Simulation summary

Q: What does r²SCAN+rVV10 give for a surface Ga atom (bonded to 3 O, and to F of the adsorbate; 1.2 Å below the adsorbate-free surface's top heavy atom) beside reacted HF (split into F (on Ga) and H (on O)) on a-InGaZnO4 (6.9 OH/nm²) (surface coverage 0.86 nm⁻²) (remark: one small patch, and a learned potential made the glass; the surface is metastable, as it has a lower form; other products may be lower)?
A: The smallest bond length d(Ga–O) is 1.81 Å, the longest Ga-O bond distance is 1.89 Å and the surface–adsorbate Ga–F bond length is 1.80 Å.